Calculated properties

With r²SCAN+U shifted to the HSE06 gap, we obtain for CeMoO$_{4}$Br (Pc, monoclinic) a refractive index at 589 nm (along c) of 2.14, a refractive index at 589 nm (along b) of 2.19 and a refractive index at 589 nm (along a) of 2.20.
Calculations on Ac(CN$_{2}$)Br (P2$_{1}$/m, monoclinic) with DFT-r2SCAN yield a distance to the next valence band of 0.00 eV.
With DFT-r2SCAN, we obtain for HoCu2Si2 (I4/mmm) an interband ε2 (0.5 eV) of 23, an interband ε2 (0.75 eV) of 21, an interband ε2 (1 eV) of 18, an interband ε2 (1.25 eV) of 16, an interband ε2 (1.5 eV) of 20 and an interband ε2 (2 eV) of 19.
Calculations on simple cubic Bi with r²SCAN+rVV10 yield an elastic constant (C11) of 154 GPa, an elastic constant (C12) of -0.5 GPa and an elastic constant (C44) of 20.3 GPa.